formula	space group	method	result
Hg₇InS₆Cl₅	No. 2	r2SCAN+rVV10	mean Bader charge (Hg) 0.65 e; mean Bader charge (In) 1.64 e; mean Bader charge (S) -0.49 e; mean Bader charge (Cl) -0.66 e
K₂TlF₃	No. 12	r²SCAN	distance to the next valence band 0.40 eV
SrAu₂SnGe	No. 129	r²SCAN	reflectance (450 nm) 48 %; reflectance (550 nm) 45 %; reflectance (633 nm) 48 %; reflectance (650 nm) 50 %
La₂Mn₂C₃	No. 12	r²SCAN	states at the Fermi level 0.46 per eV per atom
CsTlCaF₆	No. 74	r²SCAN	electrons per atom (filled shells, Cs 5p) 6.0; band centre from the valence band top (filled shells, Cs 5p) -5.04 eV; electrons per atom (filled shells, Tl 6s) 0.6; band centre from the valence band top (filled shells, Tl 6s) -4.50 eV; electrons per atom (filled shells, Tl 6p) 0.5; band centre from the valence band top (filled shells, Tl 6p) -2.32 eV
CoSi₄	No. 139	r²SCAN	states at the Fermi level per eV per atom of its element (Co 3d) 0.26; states at the Fermi level per eV per atom of its element (Si 3p) 0.16
Sc₄GaSiO	No. 63	r²SCAN	mean Bader basin volume (Sc) 12.0 Å³; mean Bader basin volume (Ga) 33.5 Å³; mean Bader basin volume (Si) 34.0 Å³; mean Bader basin volume (O) 11.6 Å³
NaYSiS4	P21	r²SCAN	field gradient Vzz (Si) -1.11 ×10²¹ V/m²; field gradient's asymmetry (Si) 0.57
Ti₆AlSb₂	No. 189	r²SCAN	bulk modulus 115 GPa
Na₂ZnPd₂O₆	No. 12	r²SCAN	hole mass (at 17° from [10−1]) 2.4 m_e; hole mass (along b) 4.0 m_e; hole mass (at 12° from [101]) 14 m_e
RbC3O3	C2/m	r²SCAN	gap slope with pressure -101 meV/GPa; theoretical gap slope with log volume 1.99 eV; theoretical least direct gap slope with log volume 2.02 eV; hydrostatic bulk modulus 19.8 GPa
LiRhF6	R-3	r²SCAN	elastic constant (C15) -1.0 GPa